crystal; system; method; remark; relative energy with respect to the wurtzite phase [meV per formula unit]
zinc blende Al0.67Sc0.33N with As on 2.08% of the anion sites; stress-free, one quasi-random Al32Sc16N47As cell; r²SCAN+rVV10; not checked against measurements; 106.0
Sr-Zr co-doped h-BN-like AlN (12.5% Sr, 12.5% Zr of cation sites), constrained to be planar; stress-free, one quasi-random Al36Sr6Zr6N48 cell; DFT (r2SCAN); not checked against measurements; 216.6
zinc-blende-type ZnO alloyed with Na and Ga at cation fractions of 4.17% and 4.17%, respectively; stress-free, one quasi-random Zn44Na2Ga2O48 cell; DFT (LDA); not checked against measurements; 23.6
zinc blende Zn0.67Mg0.33O with Y on 12.5% of the cation sites and compensating vacancies on 6.25% of the cation sites; stress-free, one quasi-random Zn23Mg16Y6O48 cell; HSE06 on r²SCAN+rVV10 geometries; not checked against measurements; 34.5
cubic rocksalt (B1) GaN with magnesium and tantalum substituting 16.7% and 8.33% of the cations, respectively; stress-free, one quasi-random Ga36Mg8Ta4N48 cell; DFT (r2SCAN); the same calculation in r2SCAN+rVV10 missed its lab check; 594.8
hexagonal Al₀.₇₅Sc₀.₂₅N (layered, basal planes fixed flat) with site occupancies of 4.17% Hf (cation) and 4.17% C (anion); stress-free, one quasi-random Al34Sc12Hf2C2N46 cell; HSE06 on r²SCAN+rVV10 geometries; not checked against measurements; 100.1
Li-Ga co-doped h-BN-like ZnO (16.7% Li, 16.7% Ga of cation sites), constrained to be planar; stress-free, one quasi-random Zn32Li8Ga8O48 cell; r²SCAN+rVV10; not checked against measurements; 72.3
Li-Hf co-doped h-BN-like AlN (8.33% Li, 16.7% Hf of cation sites), constrained to be planar; stress-free, one quasi-random Al36Hf8Li4N48 cell; HSE06 on r²SCAN+rVV10 geometries; not checked against measurements; 96.8
zinc blende AlN with B on 4.17% of the cation sites and Gd on 4.17% of the cation sites; stress-free, one quasi-random Al44B2Gd2N48 cell; r²SCAN+rVV10; not checked against measurements; 53.7
layered hexagonal (held flat) AlN with Ca on 12.5% of the cation sites and Sn on 12.5% of the cation sites; stress-free, one quasi-random Al36Ca6Sn6N48 cell; DFT (r2SCAN); not checked against measurements; 249.8
Li-Si co-doped h-BN-like AlN (4.17% Li, 8.33% Si of cation sites), constrained to be planar; stress-free, one quasi-random Al42Si4Li2N48 cell; DFT-PBEsol; not checked against measurements; 190.3
layered hexagonal ZnS doped with 41.7 cat% Mg, held flat; stress-free, one quasi-random Zn28Mg20S48 cell; DFT (LDA); not checked against measurements; 218.9